With PBEsol, we obtain for RhPdCu6 in P4/mmm (lattice fixed to that of RhNiCu6) (remark: doubtful) a mean density of states in a window of roughly ±0.2 eV centred on EF of 0.663 states/eV per atom.
Calculations on Ti4Ru3Cu in Pmmm with PBEsol yield a cell volume per atom of 14.1 Å^3/atom.
Calculations on Ta2NbWC2 in P3m1 with LDA yield a mean density of states in a window of roughly ±0.2 eV centred on EF of 0.328 states/eV per atom.
Calculations on CuAl2-type Ta2Ni ((100)-plane biaxial strain: +2%, cell clamped out of plane) with PBEsol (remark: without LO-TO splitting) yield a top zone-centre optical mode of 315 cm-1.
With r²SCAN, we obtain for BaIr2Pd in R3m (remark: without LO-TO splitting) a top zone-centre optical mode of 184 cm-1.
With GFN1-xTB (tight binding), we obtain for fcc palladium (uniaxial [110] strain of +3.6%, laterally clamped) a strain energy Es of 10.96 meV atom⁻¹ and a tension-positive uniaxial stress of 5.632 GPa.
With BLYP, we obtain for TiRu7 in Fm-3m a cell volume per atom of 14.7 Å^3/atom.
Calculations on GaAl3SbAs3 in R3m with SevenNet-l3i5 (machine-learned potential) yield a cell volume per atom of 25.1 Å^3/atom.